Calculated properties

At the PBEsol+DMFT level, FeCoAl (I4mm) (same cell size and shape as FeCoGa) shows a largest lasting moment of a d shell in the paramagnet of 1.601 μB and a largest instantaneous moment of a d shell of 2.201 μB.
According to PBEsol+DMFT, NbMoPt₆ (P4/mmm) ((001) in-plane biaxial strain of -1.5%) has a largest lasting moment of a d shell in the paramagnet of 1.177 μB, a largest instantaneous moment of a d shell of 2.120 μB and a mass enhancement of the quasiparticles of 1.490.
According to PBEsol+DMFT, VRhPd₆ (P4/mmm) has a largest lasting moment of a d shell in the paramagnet of 0.769 μB, a largest instantaneous moment of a d shell of 2.057 μB and a mass enhancement of the quasiparticles of 1.433.
According to PBEsol+DMFT, Mn₂SeTe (Pmmn) (remark: not the ground state) has a largest lasting moment of a d shell in the paramagnet of 4.418 μB and a largest instantaneous moment of a d shell of 4.465 μB.
According to PBEsol+DMFT, Mn₄Pt₂CuAu (C222) has a largest lasting moment of a d shell in the paramagnet of 3.837 μB and a largest instantaneous moment of a d shell of 3.943 μB.
According to PBEsol+DMFT, CoPt (P4/nmm) has a largest lasting moment of a d shell in the paramagnet of 1.177 μB, a largest instantaneous moment of a d shell of 1.752 μB and a mass enhancement of the quasiparticles of 2.757.
According to PBEsol+DMFT, Mn₃ZnSeTe₃ (P3m1) has a largest lasting moment of a d shell in the paramagnet of 4.840 μB and a largest instantaneous moment of a d shell of 4.856 μB.
According to PBEsol+DMFT, NiNb₂S₄Se₂ (C2/m) (strained +2.4% in shear between [001] and [010]) has a largest lasting moment of a d shell in the paramagnet of 0.061 μB, a largest instantaneous moment of a d shell of 1.655 μB and a mass enhancement of the quasiparticles of 1.092.
According to PBEsol+DMFT, Ca₂PtNi₃P₄ (P4̄m2) has a largest lasting moment of a d shell in the paramagnet of 0.143 μB, a largest instantaneous moment of a d shell of 1.000 μB and a mass enhancement of the quasiparticles of 1.203.
At the PBEsol+DMFT level, Pb₃Sc₂Cr₂As₂O₅ (I4/mmm) shows a largest lasting moment of a d shell in the paramagnet of 3.461 μB and a largest instantaneous moment of a d shell of 3.737 μB.
According to PBEsol+DMFT, Ti₈Co₆PdPt (P2/m) has a largest lasting moment of a d shell in the paramagnet of 0.584 μB, a largest instantaneous moment of a d shell of 1.635 μB and a mass enhancement of the quasiparticles of 1.656.
At the PBEsol+DMFT level, Nb₃In (P6₃/mmc) shows a largest lasting moment of a d shell in the paramagnet of 0.183 μB, a largest instantaneous moment of a d shell of 1.745 μB and a mass enhancement of the quasiparticles of 1.141.
At the PBEsol+DMFT level, Fe₃Al (triiron aluminide) (Fm3̄m) ((111) in-plane biaxial strain of -1%) shows a largest lasting moment of a d shell in the paramagnet of 2.181 μB and a largest instantaneous moment of a d shell of 2.518 μB.
According to PBEsol+DMFT, Co₂NiIr₂Al₅ (P1̄) (ordered C2/m structure) has a largest lasting moment of a d shell in the paramagnet of 0.353 μB, a largest instantaneous moment of a d shell of 1.362 μB and a mass enhancement of the quasiparticles of 1.468.
According to PBEsol+DMFT, C₁₂H₁₁Cl₃CoN₆ (P1̄) has a largest lasting moment of a d shell in the paramagnet of 2.837 μB and a largest instantaneous moment of a d shell of 2.869 μB.
At the PBEsol+DMFT level, TaWIr₃Co₃ (Amm2) (at a pressure of 20 GPa) shows a largest lasting moment of a d shell in the paramagnet of 0.245 μB, a largest instantaneous moment of a d shell of 1.460 μB and a mass enhancement of the quasiparticles of 1.385.
According to PBEsol+DMFT, Nb₃CrAl₂C₂ (P3m1) has a largest lasting moment of a d shell in the paramagnet of 0.334 μB, a largest instantaneous moment of a d shell of 1.974 μB and a mass enhancement of the quasiparticles of 1.190.
At the PBEsol+DMFT level, TiVS₂Se₂ (P3̄m1) (same cell size and shape as HfVS₂Se₂) shows a largest lasting moment of a d shell in the paramagnet of 0.898 μB, a largest instantaneous moment of a d shell of 1.992 μB and a mass enhancement of the quasiparticles of 1.873.
At the PBEsol+DMFT level, HfFeCu₄ (F4̄3m) shows a largest lasting moment of a d shell in the paramagnet of 2.145 μB and a largest instantaneous moment of a d shell of 2.467 μB.
According to PBEsol+DMFT, Sr2Co2CP2 (C2/m) has a largest lasting moment of a d shell in the paramagnet of 0.175 μB, a largest instantaneous moment of a d shell of 1.418 μB and a mass enhancement of the quasiparticles of 1.239.
At the PBEsol+DMFT level, MnAu4Mg3 (I4/mmm) (+0.75% biaxial strain in the (001) plane) shows a largest lasting moment of a d shell in the paramagnet of 3.687 μB and a largest instantaneous moment of a d shell of 3.780 μB.
According to PBEsol+DMFT, Cr₅Ge₃C (P6₃/mcm) (-2.4% [0001] uniaxial strain) has a largest lasting moment of a d shell in the paramagnet of 0.585 μB, a largest instantaneous moment of a d shell of 2.007 μB and a mass enhancement of the quasiparticles of 1.528.
According to PBEsol+DMFT, TiPt₂Al (P4/mmm) ((001) in-plane biaxial strain of -1%) has a largest lasting moment of a d shell in the paramagnet of 0.278 μB, a largest instantaneous moment of a d shell of 1.633 μB and a mass enhancement of the quasiparticles of 1.195.
According to PBEsol+DMFT, CsNaMnH₆ (F4̄3m) has a largest lasting moment of a d shell in the paramagnet of 3.260 μB and a largest instantaneous moment of a d shell of 3.419 μB.